Simulation summary

compound	symmetry	system	functional	remark	result
V_Ru on RuSi(111) (CsCl prototype, Si termination)	-	ideal cut, lowest-energy termination	PBEsol + transition-state theory with r²SCAN vibrations	the same calculation in r2SCAN missed its lab check on pure metals' adatoms; this ideal face wouldn't be stable in equilibrium	log10 D of the defect itself, not weighted by its concentration, in cm²/s at 300 °C -24.2; log10 surface mass diffusivity δD [cm³/s], stoichiometric crystal, 100 °C -57.7; log10 surface mass diffusivity δD [cm³/s], stoichiometric crystal, 300 °C -41.4; log10 surface mass diffusivity δD [cm³/s], stoichiometric crystal, 400 °C -36.9
Al vacancy on Al-terminated D513 Ni2Al3(10-10)	-	ideal cut, lowest-energy termination	r²SCAN + transition-state theory with r²SCAN vibrations	this method missed its lab check on pure metals' adatoms	log10[Dd (cm²/s)] across [010] at T = 300 °C -19.2; log10(δD_s / cm³ s⁻¹) at 100 °C across [010], stoichiometric crystal -49.0; log10(δD_s / cm³ s⁻¹) at 300 °C across [010], stoichiometric crystal -34.7; log10(δD_s / cm³ s⁻¹) at 400 °C across [010], stoichiometric crystal -30.7
Si adatom on the Si termination of C40-NbSi2(10-10)	-	top atoms shifted to the lowest form found in the cut's own cell	PBEsol + transition-state theory with r²SCAN vibrations	the same calculation in r2SCAN missed its lab check on pure metals' adatoms	log10 of the defect diffusivity along [010] in cm²/s at 300 °C -11.4
V_Ru on RuAl(111) (CsCl prototype, Al termination)	-	ideal cut, lowest-energy termination	PBEsol + transition-state theory with r²SCAN vibrations	the same calculation in r2SCAN missed its lab check on pure metals' adatoms; this ideal face wouldn't be stable in equilibrium; uses lower magnetic states in which it wasn't relaxed	log10 D of the defect itself, not weighted by its concentration, in cm²/s at 300 °C -21.6
TiSi2	Cmcm, #63	V_Ti-V_Si divacancy	RPBE + transition-state theory with r²SCAN vibrations	the same calculation in r2SCAN missed its lab check on diffusion in compounds; a lower path may exist	lg D of the migrating defect in the [100] direction (a axis), D in cm² s⁻¹, 300 °C -18.8
Ta(ads) on the CuAl2-type Ta2Si(101) surface (Si/Ta termination)	-	ideal cut, lowest-energy termination	PBEsol + transition-state theory with r²SCAN vibrations	the same calculation in r2SCAN missed its lab check on pure metals' adatoms; its lowest form is Ta on Si's site plus Si adatom; this ideal face wouldn't be stable in equilibrium	log10 of the defect diffusivity along [-1-11] in cm²/s at 300 °C -13.7; common logarithm of the surface mass-transport product δD (cm³/s) for diffusion along [-1-11] in stoichiometric material at 100 °C -33.7; common logarithm of the surface mass-transport product δD (cm³/s) for diffusion along [-1-11] in stoichiometric material at 300 °C -25.6; common logarithm of the surface mass-transport product δD (cm³/s) for diffusion along [-1-11] in stoichiometric material at 400 °C -23.3
AuAl2	Fm-3m	Au on Al's site paired with one Al vacancy	PBEsol + transition-state theory with r²SCAN vibrations	the same calculation in r2SCAN missed its lab check on diffusion in compounds	lg D of the migrating defect, D in cm² s⁻¹, 300 °C -10.4
the Al adatom on Al-terminated L10 TiAl(001)	-	ideal cut, lowest-energy termination	RPBE + transition-state theory with r²SCAN vibrations	the same calculation in r2SCAN missed its lab check on pure metals' adatoms	log10 D of the defect itself, not weighted by its concentration, in cm²/s at 300 °C -9.2; log10 surface mass diffusivity δD [cm³/s], stoichiometric crystal, 100 °C -27.0; log10 surface mass diffusivity δD [cm³/s], stoichiometric crystal, 300 °C -20.8; log10 surface mass diffusivity δD [cm³/s], stoichiometric crystal, 400 °C -19.1
TiSi	Pnma, #62	V_Ti-V_Si divacancy	r²SCAN + transition-state theory with r²SCAN vibrations	this method missed its lab check on diffusion in compounds; uses lower magnetic states in which it wasn't relaxed	lg D of the migrating defect in the [100] direction (a axis), D in cm² s⁻¹, 300 °C -18.5
vacant Si site on the Lu/Si-terminated (001) facet of LuSi (structure type CrB)	-	ideal cut	PBEsol + transition-state theory with r²SCAN vibrations	the same calculation in r2SCAN missed its lab check on pure metals' adatoms; this ideal face wouldn't be stable in equilibrium	log10 of the defect diffusivity along [100] in cm²/s at 300 °C -13.8; common logarithm of the surface mass-transport product δD (cm³/s) for diffusion along [100] in stoichiometric material at 100 °C -41.6; common logarithm of the surface mass-transport product δD (cm³/s) for diffusion along [100] in stoichiometric material at 300 °C -30.5; common logarithm of the surface mass-transport product δD (cm³/s) for diffusion along [100] in stoichiometric material at 400 °C -27.4
Mo self-adatom on the (321) face of BCC Mo	-	ideal cut	PBEsol + transition-state theory with r²SCAN vibrations	the same calculation in r2SCAN missed its lab check	log10[Dd (cm²/s)] across [-111] at T = 300 °C -16.1; decimal logarithm of the surface diffusion product δD_s in cm³/s at 100 °C, across [-111] -39.8; decimal logarithm of the surface diffusion product δD_s in cm³/s at 300 °C, across [-111] -29.0; decimal logarithm of the surface diffusion product δD_s in cm³/s at 400 °C, across [-111] -26.1
Re2Al	I4/mmm, #139	V_Re-V_Al divacancy	r²SCAN + transition-state theory with r²SCAN vibrations	this method missed its lab check on diffusion in compounds; a lower path may exist; uses lower magnetic states in which it wasn't relaxed	log10 Dd ∥ c (defect diffusivity in cm²/s, T = 300 °C) -41.1